Formula & Space group & System & observed & Functional & Remark & Result \\
\hline
Co4Ti3Al & Im-3m & - & - & DFT (PBEsol) & - & density of states within about 0.4 eV of the Fermi energy 0.889 states/eV per atom; spin polarization near the Fermi level 20.41 %; largest local magnetic moment (spin contribution) 0.522 μ_B \\
Co3NiSi4 & R3 & neutral Si vacancy (next to 6 Co, 1 Ni and 6 Si), 32-atom cell & - & DFT (PBEsol) & doubtful: the average over energy may be far from the value at the Fermi level itself, and can even change the other way & density of states within about 0.4 eV of the Fermi energy 0.356 states/eV per atom \\
WGeSi & Cmcm & As dopant on a Si site, 1 of 12 replaced & - & vdW-DF-cx & - & density of states within about 0.4 eV of the Fermi energy 0.221 states/eV per atom \\
La₆GaAs & P4/mmm & - & - & DFT-LDA & - & density of states within about 0.4 eV of the Fermi energy 1.080 states/eV per atom \\
SnSi₂Ge₃ & P3m1 & Al dopant on a Si site (site 2 of 2), 1 of 8 replaced & - & DFT-LDA & - & density of states within about 0.4 eV of the Fermi energy 0.116 states/eV per atom \\
WOs₂Al & Fm3̄m & - & - & r2SCAN meta-GGA & doubtful & density of states within about 0.4 eV of the Fermi energy 0.630 states/eV per atom \\
SnGe₉ & R3m & - & - & DFT (PBE) & - & density of states within about 0.4 eV of the Fermi energy 0.067 states/eV per atom \\
ilmenite TiFeO₃ & - & - & ordered moment = 4 μB (for Fe, approximate, neutron diffraction) & rSCAN & - & density of states within about 0.4 eV of the Fermi energy 0.306 states/eV per atom; spin polarization near the Fermi level -98.90 %; largest local magnetic moment (spin contribution) 3.709 μ_B \\
TaWS2Se2 & P3m1 & Sb substituting for Se (next to 3 Ta), 25% Sb & - & PW91 & - & density of states within about 0.4 eV of the Fermi energy 0.305 states/eV per atom \\
NbWS₂Se₂ & P3m1 & neutral W vacancy, 24-atom host supercell & - & DFT (PBEsol) & - & density of states within about 0.4 eV of the Fermi energy 0.657 states/eV per atom \\
Ti₅C₂N₃ & R3̄m & B dopant on a C site, doped with 25% boron & - & DFT (PBEsol) & - & density of states within about 0.4 eV of the Fermi energy 0.347 states/eV per atom \\
Pt₃Au & Cmmm & Ag dopant on a Pt site (next to 2 Au and 10 Pt), doped with 16.7% silver & - & r2SCAN meta-GGA & - & density of states within about 0.4 eV of the Fermi energy 0.771 states/eV per atom \\
InGaTe₂ & Pm & Cd dopant on an In site (site 1 of 3), doped with 16.7% cadmium & - & PBEsol+D3(BJ) & - & density of states within about 0.4 eV of the Fermi energy 0.393 states/eV per atom \\
TaV₄Mo & F4̄3m & Fe dopant on a vanadium site, 1 of 16 replaced & - & r2SCAN meta-GGA & doubtful: the average over energy may be far from the value at the Fermi level itself, and can even change the other way & density of states within about 0.4 eV of the Fermi energy 0.571 states/eV per atom \\
Au3CuIn2 & P4mm & Ag substituting for Au (next to 1 Au, 4 Cu and 5 In), 1 in 12 & - & DFT (PBEsol) & - & density of states within about 0.4 eV of the Fermi energy 0.308 states/eV per atom \\
Ir2PtNiSi4 & Pm & Sb substituting for Si (site 2 of 4), 1 in 16 & - & DFT (PBE) & - & density of states within about 0.4 eV of the Fermi energy 0.265 states/eV per atom \\
SnPt₃S₂Se₆ & P3m1 & neutral Se vacancy (site 5 of 6), 36-atom host supercell & - & PBE+D3(BJ) & doubtful: it relaxed to a cell whose proportions differ from the given one's by over 8% & density of states within about 0.4 eV of the Fermi energy 0.238 states/eV per atom \\
Ni₁₂Ge₂AlSi & I4/mmm & - & - & DFT-LDA & doubtful & density of states within about 0.4 eV of the Fermi energy 0.665 states/eV per atom \\
ZrSnS₃Te & P3m1 & Al dopant on a Sn site (next to 6 S), 1 of 6 replaced & - & DFT-LDA & - & density of states within about 0.4 eV of the Fermi energy 0.258 states/eV per atom \\
PdCoSi₄ & P4/mmm & - & - & DFT (PBE) & - & density of states within about 0.4 eV of the Fermi energy 0.225 states/eV per atom \\
SnGe₆C & P3m1 & - & - & r2SCAN+D3(BJ) & - & density of states within about 0.4 eV of the Fermi energy 0.051 states/eV per atom \\
Ti₃IrSi₄ & Pm & Bi dopant on a Si site (site 4 of 4), doped with 6.25% bismuth & - & r2SCAN meta-GGA & - & density of states within about 0.4 eV of the Fermi energy 0.529 states/eV per atom \\
NbWS₃Se & - & Cl dopant on a Se site in a sheet, doped with 16.7% chlorine & - & GFN1-xTB (tight binding) & - & density of states within about 0.4 eV of the Fermi energy 0.481 states/eV per atom \\
LiMg6MnO8 & P4/mmm & neutral O vacancy (next to 2 Li and 4 Mg), 32-atom cell & - & r2SCAN meta-GGA & - & density of states within about 0.4 eV of the Fermi energy 0.080 states/eV per atom; spin polarization near the Fermi level 99.37 %; M_tot per cell 10 μ_B; largest local magnetic moment (spin contribution) 3.780 μ_B \\